| Crystal | Space group | System | Functional | Remark | Result |
|---|---|---|---|---|---|
| β-gallium(III) oxide | No. 12 | iron interstitial (Feᵢ), charge state +1, 3 unpaired electrons, free-carrier scattering neglected, defect concentration 1 × 10²⁰ cm⁻³ | PBEsol (partly with r2SCAN force constants) + T-matrix and Boltzmann transport | the same calculation in r2SCAN missed its lab check on dopants that give free carriers; the defect's scattering is probably a little low; leaves out scattering by the defect's spin or reorientation; rough, as an atom is too loosely held to be harmonic | average rate of phonon scattering by defects at 1.5 THz from bond-stiffness changes alone 7.4 ns⁻¹; average rate of phonon scattering by defects at 2 THz from bond-stiffness changes alone 97 ns⁻¹; average rate of phonon scattering by defects at 3 THz from bond-stiffness changes alone 83 ns⁻¹; average rate of phonon scattering by defects at 4 THz from bond-stiffness changes alone 88 ns⁻¹; average rate of phonon scattering by defects at 6 THz from bond-stiffness changes alone 100 ns⁻¹ |
| halite-type Ga₀.₇₅Sc₀.₂₅N with boron replacing 4.17% of the host cations | - | stress-free, Ga₃₄Sc₁₂B₂N₄₈ SQS supercell, one configuration | PBEsol | the same calculation in r2SCAN+rVV10 missed its lab check | total energy difference with respect to the wurtzite phase 428.1 meV per formula unit |
| wurtzite Al₀.₆₇Sc₀.₃₃N with 6.25% Be on the cation sublattice compensated by V_N on 2.08% of N sites | - | stress-free, Al₂₉Sc₁₆Be₃N₄₇ SQS supercell, one configuration | r2SCAN+rVV10 | - | mean Bader net atomic charge on aluminum 2.49 e; mean Bader net atomic charge on scandium 1.88 e; mean Bader net atomic charge on beryllium 1.72 e; mean Bader net atomic charge on nitrogen -2.29 e |
| amorphous In-Ga-Zn oxide (In:Ga:Zn = 1:1:2) | - | Ga atom (bonded to 4 O at 1.82 to 1.90 Å), defect-free, quenched sample 2 | LAK on r2SCAN geometries | such values missed their lab check; a learned potential made the glass | ⁷¹Ga QCC (C_Q) 22.8 MHz |
| B at the [12̄10](101̄1) STGB in hcp Ru (tilt axis [12̄10], boundary plane (101̄1)) | - | one segregated atom for every 0.66 nm² of boundary | r2SCAN | this method missed its lab check | E_seg,min (from a bulk Ru interstitial site, negative if bound) -0.52 eV |
| cleavage of the Ge–Si bond by NH₃ in water for the GeH₂(SiH₃)-SiH₃ cluster model of SiGe | - | adduct-free direct pathway, 1 M etchant, 3 added explicit waters | PBE0-D3(BJ)/SMD//B3LYP-D4 | this method missed its lab check | relative Gibbs energy of the pre-reactive complex (25 °C, separated reactants as zero) 26.3 kJ mol⁻¹; Gibbs energy with respect to the infinitely separated reactants of the intermediate with the bond cleaved and a new group attached to the centre at 25 °C 159.5 kJ mol⁻¹; ΔG(TS2, 2 H transfers) vs. separated reactants at 25 °C 168.6 kJ mol⁻¹; Gibbs free energy of the product complex relative to the separated reactants at 25 °C 55.1 kJ mol⁻¹ |
| ZnEt2 adsorbed on Ge(100)-(2×1), with one Cl on each dimer atom | - | coverage 0.78 per nm², intact | HSE06-D3//r2SCAN+rVV10 | not checked against measurements; at best metastable, as a reacted form is lower in r2SCAN+rVV10 | E_ads (negative for stable adsorption) -0.42 eV |
| interstitial O in amorphous In-Ga-Zn oxide (In:Ga:Zn = 2:1:2) | - | at a site where it rests at charge 0 as a peroxide ion, with O bonded to Ga at 2.05 Å, In at 2.24 Å, and O bonded to Ga at 1.91 Å, In at 2.21 Å, Fermi level at the conduction band minimum, against ½O2 | HSE06 (relaxed in HSE06) | a learned potential made the glass; not checked against measurements, and a related check on crystals missed; one site in one model | E_f (q = 0) 1.06 eV; E_f (q = -1) 0.55 eV; E_f (q = -2) -0.41 eV |